crystal  symmetry  system  method  E$_{form}$ [eV]
cubic indium zinc sulfide (ZnIn$_2$S$_4$)  No. 227  neutral indium-on-zinc antisite, 28-atom supercell, referenced to the pure elements  LDA  1.0